Simulation summary

thermal ALD of molybdenum films on Mo(321) from MoF$_{6}$, with NH$_{3}$ as the second reactant, doses: 10 Pa for 2 s then 100 Pa for 10 s, with 5 s purges by a mean-field microkinetic model on optB88-vdW//rev-vdW-DF2 (worse than guessing on published processes) (remark: this model missed its lab check; every site acts as a step edge in the model; saturation is unsure, as dense layers rebuild the surface; no growth of Mo, with solid MoF3 favoured; that may be false, as this functional puts deposition too far uphill) → net Mo growth per cycle (200 °C) 0.00 atoms/nm²
thermal ALD of Mo3Si on Si-terminated Mo3Si(110) from MoCl4, then SiH4, then H2, doses: 10 Pa for 2 s then 100 Pa for 10 s then 100 Pa for 10 s, with 5 s purges by a mean-field microkinetic model on rev-vdW-DF2 (worse than guessing on published processes) (remark: this model missed its lab check; some by-products' volatility is assumed; self-limited growth, off the film's composition; the amount may depend on the film's assumed reach) → net Mo growth per cycle (200 °C) 18 atoms/nm², net Si growth per cycle (200 °C) 36 atoms/nm², net Mo growth per cycle (300 °C) 25 atoms/nm², net Si growth per cycle (300 °C) 50 atoms/nm², net Mo growth per cycle (400 °C) 25 atoms/nm², net Si growth per cycle (400 °C) 50 atoms/nm²